Simulation summary

1. CrCo2Al [Fm-3m]: MACE-MPA-0 (machine-learned potential) volume per atom 11.6 Å³/atom
2. orthorhombic VHf3CN3 [Amm2]: DFT (LDA) (remark: doubtful) volume per atom 10.7 Å³/atom
3. tetragonal SnHfSr2O6 [I4/m]: DFT-PBEsol volume per atom 13.3 Å³/atom
4. rhombohedral Mg3PbSe2Te2 [R3m]: PET-MAD-S 1.6 (machine-learned potential) volume per atom 25.5 Å³/atom